## amorphous GaZnO_x (Ga/Zn = 1/5), Zn atom (neighbours O at 1.88, 1.89 and 1.93 Å; nearest metal Zn at 2.64 Å; 2.19 Å from the defect) at an O vacancy (charge +2; the missing O was bonded to 1 Ga and 2 Zn; nearest metals Zn at 2.2 Å, Zn at 2.3 Å, Ga at 2.7 Å, Ga at 3.1 Å and Zn at 3.3 Å)
LAK on r2SCAN geometries results
remark: such values missed their lab check; a learned potential made the glass; includes a lasting rearrangement of the glass
⁶⁷Zn quadrupole coupling C_Q (eQV_zz/h): 53.8 MHz
quadrupolar asymmetry: 0.04